[PET-OMat-S+D3(BJ) (machine-learned potential)] tetragonal LiCaSb (lithium calcium antimonide) (space group P4/nmm): cell volume per atom = 23.7 Å3/atom
[PET-OMat-S (machine-learned potential)] rhombohedral Sn3Si7 (tin silicide) (space group R3m) (remark: without LO-TO splitting): maximum zone-center phonon frequency (no LO-TO splitting) = 466 cm⁻¹
[LDA] tetragonal strontium aluminum tantalate (space group P4/mmm): harmonic average of the effective mass of holes over crystal directions = 1.245 m0
[PET-OMat-S (machine-learned potential)] cubic Mg-Pt compound MgPt (space group P213): cell volume per atom = 16.5 Å3/atom
[SevenNet-0 (machine-learned potential)] rhombohedral GeZnTe2 (space group R-3m): B_0 = 48 GPa
[SCAN] Ge3Sn (space group P3m1): density of states within about 0.2 eV of the Fermi energy = 0.171 states/eV per atom
[PBEsol] trigonal HfMoCN (space group P3m1), +3% (0001) biaxial strain: strain component in the direction normal to (0001) = -1.781 %
[PBEsol] cubic Hf3TiC4 (hafnium titanium carbide) (space group Pm-3m) (remark: without LO-TO splitting): maximum zone-center phonon frequency (no LO-TO splitting) = 607 cm⁻¹
[rigid-ion Morse (force field)] tetragonal Mg2GeTiO6 (space group P4/mmm): cell volume per atom = 10.6 Å3/atom
[LDA] monoclinic WMo3Se2Te6 (space group Cm) (remark: doubtful: it includes the strain energy of another functional's geometry): E_f = -0.34 eV atom⁻¹
[r2SCAN] Pb2TiReO6 (space group Fm-3m) (remark: doubtful: it includes the strain energy of another functional's geometry): E_f = -1.92 eV atom⁻¹
[PBEsol] monoclinic WMoO6 (tungsten molybdenum oxide) (space group P21) (remark: doubtful): harmonic average of the effective mass of holes over crystal directions = 1.653 m0
[PBEsol] tetragonal yttrium niobate (space group P-4m2) (remark: doubtful): effective mass of electrons = 0.62 m0
[SevenNet-l3i5 (machine-learned potential)] antiperovskite Sc3InN: lowest optical-branch frequency at the BZ center (negative for an imaginary mode) = 108.0 cm⁻¹
[PBE+D3(BJ)] monoclinic Al2SeS (space group Cm) (remark: doubtful): effective mass of electrons = 0.46 m0
[PBE0] HgZnSiSe2S2 (space group P-4), -3% biaxial strain in the (110) plane: theoretical bandgap = 2.70 eV